[r2SCAN] Lu12Y11NbO26(O2)11 [P1]: magnetic moment = 0.00 μB/atom
[r2SCAN] corundum-type chromia: magnetic moment = 0.00 μB/atom
[r2SCAN+rVV10] Rb3Pt2Hg7 [I4/mmm]: magnetic moment = 0.00 μB/atom
[HSE06] Na12Co4NbO4(CO3)4(PO4)3 [P1] (remark: the magnetic order is undecided): magnetic moment = 0.00 μB/atom
[r2SCAN+U] Sr3MoO6 [R-3]: magnetic moment = 0.00 μB/atom
[r2SCANh] HfGeTe3 [Pnma]: magnetic moment = 0.00 μB/atom
[PBEsol] Y15Ag16SbSe32 [P1]: magnetic moment = 0.00 μB/atom
[r2SCAN+U] La15Cu16ScO48 [R3]: magnetic moment = 0.00 μB/atom